DFT results

S on O's site in rutile SnO2 (P42/mnm) (charge +1, spin 1/2, about C2v symmetry, nucleus: Sn with 6 O at 2.06 to 2.10 Å, 3.75 Å from the atom with the most spin, mean of 2 alike) was studied in PBEsol on HSE06 geometries (remark: this charge is never the stable one; the isotropic part lacks core polarization), where its isotropic ¹¹⁹Sn hyperfine coupling constant A$_{iso}$ equals 23.2 MHz and its anisotropic ¹¹⁹Sn hyperfine coupling constant b (A∥ = a + 2b) equals -0.22 MHz.